DFT results

## Ge3 Si7 Sn2 in No. 8, uniaxially strained by -1.5% along [001]
r2SCAN results
volume: 23 A^3/atom